* tetragonal Cd2SrGe2 [I4/mmm]: DFT (r2SCAN) formation enthalpy -0.36 eV/atom
* Ba2RhZn3 [P63/mmc]: DFT (r2SCAN) crystal density 6.46 g/cc, signed distance to the hull of all other phases (positive above) 51 meV/atom, crystal binding energy relative to isolated atoms 2.61 eV/atom, electronic DOS g(E_F) 0.59 per eV per atom
* PbHgInF7 [Cm]: hybrid DFT (HSE06) computed lowest direct bandgap 4.91 eV, crystal density 6.80 g/cc, signed distance to the hull of all other phases (positive above) 49 meV/atom
* Na5NiO2(CO3) [Pmm2]: DFT (r2SCAN) formation enthalpy -1.52 eV/atom